Computed values

| Crystal | Space group | System | Method | Result |
|---|---|---|---|---|
| Cs2ScTlI6 | R-3 | Br substituting for I, 1 in 18 | GGA-PBEsol | substitution energy E_sub -0.56 eV |
| Fr3K2AgP2 | R-3m | - | PET-MAD-S 1.6 (machine-learned potential) | B0 22 GPa |